## Cd2AsBr, sheet, +0.8% uniaxial strain in its plane, at right angles to a shortest lattice vector
PBE results
remark: doubtful: the k-mesh, or the interpolation on it, may be too coarse
minimum distance from Br to its nearest neighbors: 2.886 angstrom
in-plane lateral strain: -0.685 %

## PtBrCl (Cc, #9)
rev-vdW-DF2 results
minimum distance from Br to its nearest neighbors: 2.437 angstrom
d_max from Br to its first coordination shell: 2.437 angstrom

## NbBr4 (niobium(IV) bromide) (C2/m, #12)
r²SCAN+D3(BJ) results
minimum distance from Br to its nearest neighbors: 2.467 angstrom
d_max from Br to its first coordination shell: 2.700 angstrom